Relaxed structures from a DFT study of As at the coincidence interface of Cu(111) with β-Si3N4(0001)

They can include metastable forms and reference structures, such as a clean host or a free molecule. Learned potentials proposed many of the starting structures, and made any amorphous part.

A periodic cell (AsCu59N32Si24), relaxed in r2SCAN with the first 23 atoms held:
116
Lattice="7.5849 0 0 -3.7924 6.5687 0 0 0 25.8632" pbc="T T T"
N 2.398 0.211 22.353
N 6.218 1.977 22.353
Si 0.215 2.674 22.405
N 0.006 4.386 22.438
N 2.779 4.402 22.353
Si -1.581 5.061 22.405
Si 1.384 5.423 22.405
Si 2.376 1.151 23.797
Si 5.415 1.488 23.797
N 1.024 2.183 23.835
N 3.799 2.197 23.798
Si 3.604 3.951 23.797
N -2.411 4.607 23.835
N 1.406 6.37 23.835
Cu 0.073 2.855 25.473
Cu -1.353 5.094 25.473
Cu 1.299 5.21 25.473
Cu 3.699 0.677 25.832
Cu 5.165 2.87 25.832
Cu 2.532 3.043 25.832
Cu 1.276 0.68 25.851
Cu 6.373 0.77 25.851
Cu 3.747 5.14 25.851
Cu 0.005 4.395 1.667
Cu 5.051 0.006 1.947
Cu 1.264 2.216 1.946
Cu -2.509 4.391 1.945
Cu 0.006 0.013 2.003
Cu -1.216 2.22 1.964
Cu 3.797 2.205 1.978
Cu 2.495 4.423 1.962
Cu -1.265 6.535 1.963
Cu 0.004 1.488 4.024
Cu 2.521 1.476 4.006
Cu 5.062 1.486 4.01
Cu -1.248 3.687 3.97
Cu 1.242 3.683 3.969
Cu 3.786 3.685 4.004
Cu 0.001 5.844 3.974
Cu -2.527 5.86 4.028
Cu 2.52 5.869 4.022
Cu 2.512 2.956 6.049
Cu 1.25 0.776 6.089
Cu 3.785 0.756 6.056
Cu 6.315 0.766 6.077
Cu -0.011 2.956 6.063
Cu 5.053 2.964 6.051
Cu -1.273 5.146 6.054
Cu 1.253 5.143 6.055
Cu 3.78 5.15 6.075
Cu 5.056 0.05 8.118
Cu 2.508 0.053 8.134
Cu 1.253 2.235 8.138
Cu 3.792 2.223 8.099
Cu 6.296 2.213 8.136
Cu -2.545 4.424 8.123
Cu -0.034 4.44 8.076
Cu 2.536 4.429 8.127
Cu -0.009 0.046 8.155
Cu 2.544 1.483 10.218
Cu 5.032 1.488 10.215
Cu -1.282 3.698 10.166
As 1.227 3.729 10.163
Cu 3.843 3.667 10.221
Cu -2.519 5.876 10.227
Cu -0.014 5.893 10.159
Cu 2.531 5.883 10.24
Cu -0.022 1.493 10.259
Cu 6.261 0.62 12.265
Cu 3.798 0.665 12.257
Cu 1.203 0.836 12.278
Cu 2.462 2.965 12.257
Cu 5.154 2.971 12.254
Cu 3.97 5.124 12.266
N 0.023 4.376 13.482
Si 0.289 2.643 13.623
N 2.723 4.389 13.649
Si -1.607 5.003 13.625
Si 1.378 5.49 13.613
N 2.461 0.142 13.67
N 6.245 2.047 13.665
N 3.802 2.191 14.998
Si 2.428 1.139 15.085
Si 5.399 1.526 15.082
N 1.037 2.167 15.129
Si 3.583 3.909 15.076
N -2.412 4.593 15.123
N 1.413 6.374 15.122
N 0.011 4.381 16.521
N 2.404 0.218 16.56
N 6.209 1.967 16.557
Si 0.208 2.665 16.561
N 2.796 4.391 16.552
Si -1.574 5.066 16.561
Si 1.397 5.411 16.558
Si 2.414 1.163 18.008
Si 5.385 1.507 18.006
N 1.012 2.178 18.018
N 3.801 2.193 17.993
Si 3.603 3.908 18.004
N -2.402 4.615 18.016
N 1.417 6.354 18.014
N 2.393 0.221 19.462
N 6.212 1.962 19.461
Si 0.207 2.67 19.473
N 0.008 4.384 19.472
N 2.796 4.399 19.459
Si -1.577 5.067 19.473
Si 1.392 5.414 19.472
Si 2.409 1.169 20.91
Si 5.383 1.505 20.91
N 1.011 2.184 20.926
N 3.799 2.195 20.932
Si 3.605 3.912 20.91
N -2.401 4.615 20.926
N 1.411 6.355 20.925

A periodic cell (AsCu59N32Si24), relaxed in r2SCAN with the first 23 atoms held:
116
Lattice="7.5849 0 0 -3.7924 6.5687 0 0 0 25.8632" pbc="T T T"
N 2.398 0.211 22.353
N 6.218 1.977 22.353
Si 0.215 2.674 22.405
N 0.006 4.386 22.438
N 2.779 4.402 22.353
Si -1.581 5.061 22.405
Si 1.384 5.423 22.405
Si 2.376 1.151 23.797
Si 5.415 1.488 23.797
N 1.024 2.183 23.835
N 3.799 2.197 23.798
Si 3.604 3.951 23.797
N -2.411 4.607 23.835
N 1.406 6.37 23.835
Cu 0.073 2.855 25.473
Cu -1.353 5.094 25.473
Cu 1.299 5.21 25.473
Cu 3.699 0.677 25.832
Cu 5.165 2.87 25.832
Cu 2.532 3.043 25.832
Cu 1.276 0.68 25.851
Cu 6.373 0.77 25.851
Cu 3.747 5.14 25.851
Cu 0.005 4.382 1.668
Cu 1.268 2.205 1.947
Cu -2.51 4.378 1.947
Cu 1.259 6.562 1.946
Cu 0.006 0.003 2.002
Cu -1.215 2.213 1.964
Cu 3.796 2.193 1.979
Cu 2.497 4.413 1.962
Cu -1.263 6.521 1.961
Cu 2.524 1.445 4.006
Cu 0.004 1.466 4.023
Cu 5.065 1.46 4.006
Cu -1.248 3.663 3.976
Cu 1.245 3.659 3.97
Cu 3.785 3.659 4.005
Cu -2.525 5.833 4.023
Cu 0.003 5.817 3.976
Cu 2.52 5.843 4.022
Cu 2.508 2.911 6.037
Cu 5.053 2.925 6.047
Cu 1.248 0.727 6.084
Cu 3.784 0.718 6.055
Cu 6.316 0.73 6.077
Cu -0.011 2.925 6.062
Cu -1.269 5.106 6.067
Cu 1.252 5.106 6.066
Cu 3.787 5.116 6.069
Cu 2.508 0.003 8.141
Cu 5.045 0.009 8.104
Cu 1.247 2.181 8.13
Cu 3.778 2.186 8.1
Cu 6.304 2.2 8.129
Cu 2.53 4.345 8.082
Cu -0.021 4.375 8.123
Cu 5.043 4.378 8.115
Cu 3.778 6.565 8.161
Cu -0.017 1.516 10.246
Cu 2.515 1.483 10.204
Cu 5.006 1.486 10.205
Cu 1.224 3.633 10.17
Cu 3.8 3.609 10.208
Cu -1.278 3.672 10.16
Cu -2.475 5.843 10.238
Cu -0.018 5.841 10.167
As 2.499 5.793 10.296
Cu 5.15 2.956 12.242
Cu 6.226 0.612 12.264
Cu 3.77 0.691 12.268
Cu 1.201 0.89 12.255
Cu 2.458 2.973 12.273
Cu 3.989 5.094 12.268
N -0.003 4.399 13.483
Si 0.288 2.674 13.617
Si -1.638 5.031 13.614
Si 1.349 5.504 13.638
N 2.429 0.174 13.665
N 6.258 2.031 13.653
N 2.703 4.413 13.657
N 3.8 2.211 14.989
Si 2.421 1.161 15.084
Si 5.398 1.54 15.082
N 1.035 2.198 15.126
Si 3.575 3.929 15.076
N -2.419 4.609 15.123
N 1.397 6.392 15.138
N 0.005 4.397 16.525
N 2.396 0.235 16.556
N 6.208 1.98 16.556
Si 0.205 2.682 16.562
N 2.79 4.405 16.555
Si -1.58 5.082 16.559
Si 1.391 5.425 16.567
Si 2.411 1.175 18.007
Si 5.383 1.518 18.007
N 1.009 2.189 18.017
N 3.798 2.203 17.99
Si 3.6 3.919 18.005
N -2.406 4.627 18.015
N 1.414 6.365 18.021
N 2.391 0.229 19.46
N 6.21 1.97 19.462
Si 0.206 2.677 19.474
N 0.006 4.391 19.473
N 2.794 4.406 19.46
Si -1.579 5.075 19.472
Si 1.391 5.42 19.475
Si 2.409 1.172 20.911
Si 5.382 1.509 20.911
N 1.01 2.188 20.926
N 3.798 2.199 20.931
Si 3.604 3.916 20.91
N -2.402 4.619 20.925
N 1.41 6.359 20.927

A periodic cell (AsCu59N32Si24), relaxed in r2SCAN with the first 23 atoms held:
116
Lattice="7.5849 0 0 -3.7924 6.5687 0 0 0 25.8632" pbc="T T T"
N 2.398 0.211 22.353
N 6.218 1.977 22.353
Si 0.215 2.674 22.405
N 0.006 4.386 22.438
N 2.779 4.402 22.353
Si -1.581 5.061 22.405
Si 1.384 5.423 22.405
Si 2.376 1.151 23.797
Si 5.415 1.488 23.797
N 1.024 2.183 23.835
N 3.799 2.197 23.798
Si 3.604 3.951 23.797
N -2.411 4.607 23.835
N 1.406 6.37 23.835
Cu 0.073 2.855 25.473
Cu -1.353 5.094 25.473
Cu 1.299 5.21 25.473
Cu 3.699 0.677 25.832
Cu 5.165 2.87 25.832
Cu 2.532 3.043 25.832
Cu 1.276 0.68 25.851
Cu 6.373 0.77 25.851
Cu 3.747 5.14 25.851
Cu 0.012 4.386 1.669
Cu 1.27 2.208 1.944
Cu -2.502 4.381 1.945
Cu 1.266 6.567 1.945
Cu 0.01 0.007 2.004
Cu -1.209 2.214 1.961
Cu 3.803 2.196 1.976
Cu 2.503 4.415 1.964
Cu -1.259 6.527 1.962
Cu 0.014 1.476 4.024
Cu 2.534 1.461 4.004
Cu 5.075 1.47 4.006
Cu -1.235 3.665 3.974
Cu 1.255 3.664 3.97
Cu 3.798 3.663 4.005
Cu -2.513 5.838 4.019
Cu 0.013 5.825 3.968
Cu 2.53 5.85 4.021
Cu 3.802 0.732 6.045
Cu -1.249 5.113 6.05
Cu 1.267 0.74 6.069
Cu 6.331 0.741 6.07
Cu 0.01 2.935 6.072
Cu 2.526 2.934 6.057
Cu 5.07 2.937 6.058
Cu 1.267 5.117 6.056
Cu 3.801 5.122 6.064
Cu 0.001 0.009 8.142
Cu 5.083 0.015 8.11
Cu -1.256 2.19 8.14
Cu 1.26 2.195 8.113
Cu 3.809 2.206 8.087
Cu -2.523 4.405 8.117
Cu 0.012 4.397 8.118
Cu 2.548 4.417 8.123
Cu -1.263 6.564 8.093
Cu -1.241 3.685 10.143
Cu 1.261 3.695 10.147
Cu 0.047 5.819 10.149
Cu 5.07 1.481 10.216
Cu 3.845 3.69 10.208
Cu 2.534 5.848 10.236
Cu -2.498 5.85 10.241
Cu -0.03 1.498 10.252
As 2.569 1.504 10.255
Cu 5.202 3.011 12.245
Cu 3.843 0.579 12.285
Cu 6.265 0.625 12.254
Cu 1.169 0.872 12.297
Cu 2.452 3.01 12.264
Cu 3.959 5.124 12.251
N 0.004 4.382 13.503
Si 0.272 2.65 13.626
Si -1.629 5.01 13.627
Si 1.353 5.498 13.622
N 2.442 0.155 13.662
N 6.23 2.049 13.668
N 2.712 4.412 13.651
N 3.787 2.202 14.992
Si 2.415 1.147 15.084
Si 5.385 1.534 15.085
N 1.024 2.175 15.131
Si 3.57 3.92 15.078
N -2.427 4.606 15.127
N 1.4 6.383 15.13
N 0 4.387 16.526
N 2.396 0.225 16.558
N 6.197 1.975 16.559
Si 0.197 2.672 16.564
N 2.784 4.397 16.555
Si -1.584 5.073 16.563
Si 1.386 5.418 16.563
Si 2.407 1.168 18.007
Si 5.378 1.512 18.009
N 1.004 2.181 18.018
N 3.793 2.198 17.993
Si 3.595 3.913 18.005
N -2.411 4.621 18.018
N 1.41 6.359 18.019
N 2.388 0.224 19.461
N 6.207 1.966 19.462
Si 0.202 2.673 19.474
N 0.003 4.387 19.474
N 2.79 4.402 19.461
Si -1.582 5.071 19.473
Si 1.387 5.417 19.474
Si 2.407 1.17 20.91
Si 5.38 1.507 20.912
N 1.009 2.185 20.926
N 3.797 2.197 20.932
Si 3.603 3.913 20.91
N -2.404 4.617 20.927
N 1.408 6.357 20.927

A periodic cell (AsCu59N32Si24), relaxed in r2SCAN with the first 23 atoms held:
116
Lattice="7.5849 0 0 -3.7924 6.5687 0 0 0 25.8632" pbc="T T T"
N 2.398 0.211 22.353
N 6.218 1.977 22.353
Si 0.215 2.674 22.405
N 0.006 4.386 22.438
N 2.779 4.402 22.353
Si -1.581 5.061 22.405
Si 1.384 5.423 22.405
Si 2.376 1.151 23.797
Si 5.415 1.488 23.797
N 1.024 2.183 23.835
N 3.799 2.197 23.798
Si 3.604 3.951 23.797
N -2.411 4.607 23.835
N 1.406 6.37 23.835
Cu 0.073 2.855 25.473
Cu -1.353 5.094 25.473
Cu 1.299 5.21 25.473
Cu 3.699 0.677 25.832
Cu 5.165 2.87 25.832
Cu 2.532 3.043 25.832
Cu 1.276 0.68 25.851
Cu 6.373 0.77 25.851
Cu 3.747 5.14 25.851
Cu 0.004 4.384 1.667
Cu 1.262 2.209 1.941
Cu -2.514 4.381 1.94
Cu 1.258 6.562 1.941
Cu 0.003 0.004 1.997
Cu -1.218 2.213 1.961
Cu 3.795 2.195 1.973
Cu 2.492 4.413 1.96
Cu -1.267 6.524 1.956
Cu 0 1.472 4.011
Cu 2.519 1.454 3.992
Cu 5.06 1.465 3.997
Cu -1.253 3.67 3.965
Cu 1.24 3.664 3.969
Cu 3.782 3.664 3.999
Cu -2.53 5.837 4.013
Cu -0.002 5.823 3.965
Cu 2.515 5.847 4.013
Cu 3.786 0.729 6.039
Cu 2.51 2.917 6.034
Cu 5.051 2.931 6.039
Cu 1.25 0.738 6.053
Cu 6.312 0.739 6.061
Cu -0.018 2.93 6.052
Cu -1.275 5.115 6.052
Cu 1.247 5.117 6.053
Cu 3.781 5.121 6.054
Cu -0.008 0.014 8.122
Cu 2.506 0.019 8.109
Cu 5.05 0.018 8.104
Cu 1.231 2.193 8.097
Cu 3.776 2.194 8.101
Cu 6.287 2.192 8.128
Cu -0.029 4.391 8.096
Cu 2.516 4.365 8.077
Cu 5.023 4.392 8.101
Cu -1.287 3.698 10.125
Cu 1.209 3.668 10.123
Cu -0.011 5.848 10.117
Cu 2.524 5.768 10.1
Cu -0.051 1.5 10.191
Cu 2.47 1.505 10.16
Cu 4.99 1.475 10.217
Cu 3.778 3.643 10.184
Cu -2.5 5.853 10.193
As 6.073 0.557 12.188
Cu 3.634 0.728 12.198
Cu 1.141 0.909 12.225
Cu 2.368 3.027 12.204
Cu 5.134 3.044 12.241
Cu 3.919 5.105 12.211
N -0.016 4.421 13.5
Si 0.308 2.688 13.601
Si -1.668 5.032 13.602
N 2.385 0.175 13.651
N 6.24 2.028 13.653
N 2.694 4.373 13.679
Si 1.361 5.445 13.723
N 3.786 2.191 15.008
Si 2.396 1.152 15.076
Si 5.381 1.547 15.108
N 1.018 2.199 15.127
Si 3.569 3.907 15.088
N -2.425 4.592 15.122
N 1.403 6.395 15.155
N 0.003 4.4 16.529
N 2.38 0.229 16.552
N 6.203 1.987 16.565
Si 0.203 2.684 16.567
N 2.786 4.4 16.564
Si -1.588 5.076 16.558
Si 1.391 5.422 16.59
Si 2.405 1.17 18.006
Si 5.379 1.521 18.018
N 1.006 2.188 18.018
N 3.793 2.199 17.993
Si 3.598 3.915 18.013
N -2.407 4.62 18.017
N 1.414 6.368 18.032
N 2.387 0.226 19.459
N 6.209 1.972 19.466
Si 0.205 2.677 19.478
N 0.006 4.391 19.472
N 2.792 4.405 19.465
Si -1.58 5.073 19.474
Si 1.39 5.419 19.484
Si 2.408 1.17 20.912
Si 5.381 1.51 20.915
N 1.011 2.187 20.925
N 3.797 2.197 20.929
Si 3.604 3.914 20.914
N -2.402 4.617 20.925
N 1.409 6.36 20.929

A periodic cell (AsCu59N32Si24), relaxed in r2SCAN with the first 23 atoms held:
116
Lattice="7.5849 0 0 -3.7924 6.5687 0 0 0 25.8632" pbc="T T T"
N 2.398 0.211 22.353
N 6.218 1.977 22.353
Si 0.215 2.674 22.405
N 0.006 4.386 22.438
N 2.779 4.402 22.353
Si -1.581 5.061 22.405
Si 1.384 5.423 22.405
Si 2.376 1.151 23.797
Si 5.415 1.488 23.797
N 1.024 2.183 23.835
N 3.799 2.197 23.798
Si 3.604 3.951 23.797
N -2.411 4.607 23.835
N 1.406 6.37 23.835
Cu 0.073 2.855 25.473
Cu -1.353 5.094 25.473
Cu 1.299 5.21 25.473
Cu 3.699 0.677 25.832
Cu 5.165 2.87 25.832
Cu 2.532 3.043 25.832
Cu 1.276 0.68 25.851
Cu 6.373 0.77 25.851
Cu 3.747 5.14 25.851
Cu 0.024 4.387 1.667
Cu 1.285 2.208 1.947
Cu -2.492 4.384 1.941
Cu 1.276 6.565 1.944
Cu 0.021 0.007 2.005
Cu -1.195 2.215 1.957
Cu 3.816 2.196 1.975
Cu 2.515 4.414 1.965
Cu -1.247 6.527 1.96
Cu 0.041 1.476 4.022
Cu 2.561 1.457 4.004
Cu 5.103 1.47 4.003
Cu -1.208 3.67 3.961
Cu 1.282 3.666 3.972
Cu 3.826 3.664 4
Cu -2.486 5.842 4.019
Cu 0.038 5.827 3.972
Cu 2.556 5.85 4.022
Cu 3.844 0.734 6.047
Cu 2.567 2.933 6.044
Cu 5.114 2.94 6.047
Cu 1.307 0.741 6.07
Cu 6.371 0.741 6.071
Cu 0.047 2.936 6.062
Cu -1.208 5.106 6.052
Cu 1.308 5.115 6.056
Cu 3.843 5.122 6.059
Cu 0.056 0.008 8.139
Cu 5.122 0.012 8.111
Cu -1.208 2.197 8.129
Cu 1.315 2.2 8.12
Cu 3.852 2.211 8.087
Cu -2.47 4.405 8.115
Cu 0.069 4.385 8.134
Cu 2.593 4.402 8.115
Cu -1.21 6.563 8.088
Cu 2.609 1.419 10.087
Cu 0.083 5.836 10.145
Cu 0.037 1.491 10.211
Cu 5.098 1.472 10.177
Cu -1.192 3.679 10.164
Cu 1.337 3.679 10.174
Cu 3.891 3.695 10.151
Cu -2.427 5.883 10.227
Cu 2.583 5.87 10.217
As 2.564 3.026 12.146
Cu 3.818 0.615 12.231
Cu 6.28 0.661 12.234
Cu 5.145 3 12.231
Cu 4.032 5.216 12.232
Cu 1.226 0.952 12.254
N 0.01 4.374 13.506
Si -1.625 4.998 13.621
Si 1.313 5.543 13.602
N 2.437 0.142 13.66
N 6.205 2.06 13.67
Si 0.23 2.654 13.66
N 2.712 4.476 13.651
N 3.767 2.212 15.005
Si 2.407 1.136 15.079
Si 5.365 1.544 15.09
N 1.018 2.174 15.13
Si 3.564 3.929 15.089
N -2.43 4.6 15.127
N 1.382 6.392 15.13
N -0.006 4.388 16.524
N 2.387 0.224 16.558
N 6.19 1.978 16.56
Si 0.191 2.673 16.568
N 2.775 4.408 16.557
Si -1.591 5.073 16.563
Si 1.375 5.424 16.562
Si 2.403 1.169 18.007
Si 5.371 1.515 18.011
N 1 2.182 18.018
N 3.787 2.201 17.992
Si 3.588 3.916 18.007
N -2.417 4.622 18.018
N 1.401 6.363 18.019
N 2.385 0.225 19.46
N 6.203 1.967 19.462
Si 0.199 2.674 19.476
N -0.001 4.388 19.471
N 2.786 4.405 19.462
Si -1.586 5.072 19.474
Si 1.383 5.419 19.475
Si 2.406 1.17 20.911
Si 5.378 1.508 20.913
N 1.007 2.186 20.925
N 3.795 2.198 20.93
Si 3.601 3.914 20.911
N -2.406 4.617 20.926
N 1.405 6.358 20.927

A periodic cell (AsCu60N32Si24), relaxed in r2SCAN with the first 23 atoms held:
117
Lattice="7.5849 0 0 -3.7924 6.5687 0 0 0 25.8632" pbc="T T T"
N 2.398 0.211 22.353
N 6.218 1.977 22.353
Si 0.215 2.674 22.405
N 0.006 4.386 22.438
N 2.779 4.402 22.353
Si -1.581 5.061 22.405
Si 1.384 5.423 22.405
Si 2.376 1.151 23.797
Si 5.415 1.488 23.797
N 1.024 2.183 23.835
N 3.799 2.197 23.798
Si 3.604 3.951 23.797
N -2.411 4.607 23.835
N 1.406 6.37 23.835
Cu 0.073 2.855 25.473
Cu -1.353 5.094 25.473
Cu 1.299 5.21 25.473
Cu 3.699 0.677 25.832
Cu 5.165 2.87 25.832
Cu 2.532 3.043 25.832
Cu 1.276 0.68 25.851
Cu 6.373 0.77 25.851
Cu 3.747 5.14 25.851
Cu 0.042 4.355 1.654
Cu -1.175 2.189 1.938
Cu 1.304 2.177 1.932
Cu -2.474 4.354 1.915
Cu 2.532 4.383 1.945
Cu -1.23 6.487 1.929
Cu 1.293 6.528 1.913
Cu 3.835 2.162 1.951
Cu -3.757 6.55 1.978
Cu -1.181 3.617 3.931
Cu 1.316 3.608 3.937
Cu 3.858 3.602 3.946
Cu 0.073 5.766 3.926
Cu 0.072 1.415 3.982
Cu 2.597 1.394 3.96
Cu 5.133 1.404 3.957
Cu -2.456 5.784 3.959
Cu 2.587 5.791 3.973
Cu 3.891 0.644 6.012
Cu 6.408 0.646 6.002
Cu 1.359 0.651 5.995
Cu 2.617 2.841 5.974
Cu 5.148 2.845 5.978
Cu 0.089 2.853 5.993
Cu -1.17 5.046 5.989
Cu 1.355 5.042 5.997
Cu 3.903 5.027 5.969
Cu -1.166 2.071 8.024
Cu 1.371 2.082 8.008
Cu 3.901 2.092 8.044
Cu -2.39 4.266 8.031
Cu 0.106 4.313 8.008
Cu 2.693 4.292 7.98
Cu -3.669 6.424 7.997
Cu -1.155 6.487 8.085
Cu 1.396 6.47 8.09
Cu 1.506 3.667 9.89
Cu 0.075 1.147 9.967
Cu -1.099 3.525 10.044
Cu 2.651 1.4 10.133
Cu 3.985 3.546 10.104
Cu -2.366 5.65 10.109
Cu 0.114 5.761 10.123
Cu 5.126 1.348 10.157
Cu 2.635 5.715 10.177
As 0.484 2.653 11.61
Cu 1.375 0.511 12.077
Cu 3.895 0.618 12.238
Cu 5.264 2.916 12.18
Cu 2.768 2.962 12.174
Cu 4.007 5.018 12.22
Cu 6.328 0.576 12.251
N 2.455 0.293 13.685
N 6.176 2.044 13.748
N 2.682 4.419 13.656
N -0.069 4.538 13.704
Si -1.683 5.171 13.672
Si 1.357 5.548 13.669
Si 0.082 2.839 13.845
Si 2.391 1.235 15.113
N 3.762 2.27 15.081
Si 3.535 3.981 15.097
N -2.479 4.701 15.146
Si 5.336 1.57 15.156
N 0.994 2.257 15.167
N 1.393 6.426 15.178
N 2.367 0.28 16.569
N 6.179 2.019 16.609
Si 0.171 2.721 16.63
N -0.036 4.432 16.581
N 2.749 4.434 16.583
Si -1.618 5.13 16.582
Si 1.358 5.456 16.6
Si 2.397 1.2 18.03
Si 5.359 1.544 18.049
N 3.778 2.231 18.027
Si 3.572 3.944 18.02
N -2.438 4.659 18.03
N 0.996 2.212 18.05
N 1.385 6.394 18.052
N 2.38 0.24 19.469
N 6.199 1.988 19.489
Si 0.192 2.695 19.503
N -0.012 4.405 19.492
N 2.773 4.422 19.478
Si -1.595 5.089 19.482
Si 1.371 5.435 19.493
Si 2.405 1.178 20.92
Si 5.371 1.516 20.927
N 1.01 2.194 20.935
N 3.791 2.206 20.941
Si 3.597 3.922 20.914
N -2.412 4.626 20.93
N 1.397 6.369 20.941

A slab (AsCu59N32Si24), relaxed in r2SCAN with the first 23 atoms held:
116
Lattice="7.5849 0 0 -3.7924 6.5687 0 0 0 37.65" pbc="T T F"
N 2.398 0.211 15.464
N 6.218 1.977 15.464
Si 0.215 2.674 15.516
N 0.006 4.386 15.549
N 2.779 4.402 15.464
Si -1.581 5.061 15.516
Si 1.384 5.423 15.516
Si 2.376 1.151 16.909
Si 5.415 1.488 16.909
N 1.024 2.183 16.947
N 3.798 2.197 16.91
Si 3.604 3.951 16.909
N -2.411 4.607 16.947
N 1.406 6.37 16.947
Cu 0.073 2.856 18.585
Cu -1.353 5.094 18.585
Cu 1.298 5.21 18.585
Cu 3.698 0.677 18.944
Cu 5.165 2.87 18.944
Cu 2.532 3.043 18.944
Cu 1.276 0.68 18.962
Cu 6.373 0.77 18.962
Cu 3.747 5.14 18.962
N 0.006 4.386 6.497
N 2.367 0.26 6.713
N 6.192 1.925 6.713
N 2.837 4.405 6.713
Si -0.025 2.71 6.968
Si 1.474 5.197 6.967
Si -1.43 5.251 6.968
Si 2.404 1.183 8.117
Si 5.373 1.495 8.117
Si 3.619 3.911 8.117
N 3.799 2.196 8.158
N 1.031 2.269 8.219
N -2.34 4.557 8.219
N 1.327 6.332 8.219
N 2.35 0.248 9.641
N 6.211 1.916 9.641
N 0.006 4.386 9.645
N 2.835 4.426 9.641
Si 0.185 2.659 9.696
Si -1.579 5.095 9.696
Si 1.413 5.404 9.696
Si 2.412 1.17 11.101
Si 5.381 1.509 11.101
N 1.013 2.192 11.132
N 3.798 2.196 11.111
Si 3.603 3.91 11.101
N -2.397 4.61 11.132
N 1.402 6.355 11.132
N 2.387 0.225 12.564
N 6.211 1.96 12.564
Si 0.203 2.672 12.588
N 0.006 4.386 12.589
N 2.797 4.404 12.564
Si -1.577 5.072 12.588
Si 1.392 5.414 12.589
Si 2.41 1.169 14.017
Si 5.383 1.508 14.017
N 1.011 2.185 14.038
N 3.798 2.196 14.043
Si 3.603 3.913 14.017
N -2.403 4.617 14.038
N 1.41 6.357 14.038
Cu 0.003 4.384 20.653
Cu -1.218 2.214 20.941
Cu 1.263 2.207 20.923
Cu -2.514 4.381 20.927
Cu 2.492 4.416 20.936
Cu -1.268 6.527 20.94
Cu 1.257 6.566 20.927
Cu 0.004 0.006 20.985
Cu 3.795 2.195 20.956
Cu 1.246 3.663 22.949
Cu 0 1.474 23.009
Cu 2.519 1.457 22.987
Cu 5.063 1.468 22.989
Cu -1.25 3.667 22.958
Cu 3.779 3.665 22.988
Cu -2.529 5.84 23.009
Cu -0.003 5.824 22.958
Cu 2.517 5.844 23.006
Cu 3.784 0.733 25.03
Cu 0.001 2.935 25.047
Cu 2.51 2.926 25.05
Cu 5.047 2.934 25.03
Cu 1.25 5.106 25.045
Cu 1.25 0.739 25.064
Cu 6.315 0.732 25.059
Cu -1.271 5.111 25.053
Cu 3.783 5.12 25.063
Cu 2.508 0.007 27.1
Cu 1.241 2.191 27.137
Cu 3.778 2.193 27.105
Cu 6.31 2.203 27.082
Cu -0.01 4.381 27.121
Cu 2.513 4.395 27.125
Cu 5.038 4.39 27.109
Cu 1.247 6.568 27.091
Cu 7.567 0.008 27.156
Cu 5.059 1.454 29.107
Cu 2.504 1.437 29.155
Cu -0.038 1.513 29.219
Cu -1.266 3.675 29.159
Cu 1.245 3.655 29.194
Cu 3.792 3.669 29.152
Cu -2.514 5.827 29.202
Cu -0.029 5.817 29.157
Cu 2.46 5.832 29.214
Cu 3.809 0.705 31.141
Cu 2.618 2.856 31.131
Cu 5.074 2.894 31.139
Cu 1.267 0.758 31.176
Cu 3.762 5.072 31.175
As 6.331 0.701 31.285
